Au2Sb (P63/mmc), Sn substituting for Sb, 1 in 8 by PBEsol+D3(BJ) → electronic density of states near the Fermi level (within about 0.4 eV) 0.380 states/eV per atom